rVV10 run on C6H8N2O2S (P2_1/c) (remark: doubtful) finished: mh* (harmonic average over directions) = 4.151 m0
hybrid DFT (HSE06) run on TiIrRhAl (I-4m2) finished: mean atomic volume = 14 Å³ per atom